crystal  symmetry  method  vibrational free energy (50 K) [meV/atom]  vibrational free energy (100 K) [meV/atom]  vibrational free energy (200 K) [meV/atom]  vibrational free energy (298 K) [meV/atom]  vibrational free energy (600 K) [meV/atom]  vibrational free energy (1000 K) [meV/atom]
GdSI  Pmmn  r2SCAN+rVV10  24  17  -10  -48  -208  -480
ZrTeO5  C2/c  DFT-r2SCAN  74  73  65  51  -29  -188
NiAl2GeO6  R3  r2SCAN+U  84  83  79  69  6  -132
TlHoSe2  R-3m  r2SCAN+rVV10  17  9  -22  -65  -240  -532